Compound  System  Method  Remark  C 1s BE (vs. E<sub>vac</sub> of the adsorbate-free surface, one-point calibration to experiment) [eV]
(101)-oriented α-cristobalite SiO<sub>2</sub> with a single-silanol surface concentration of 4.9 × 10¹⁴ cm⁻²  C atom (in a molecule with no bond to the surface; bonded to 2 O and C) of intact adsorbed acetic acid, adsorbed at an areal density of 0.61/nm²  HSE06 ΔSCF on r2SCAN+rVV10 geometries  its lab check passed, but had no case like this; less sure, as electrons probably drifted into a level that the hole pulls down  295.58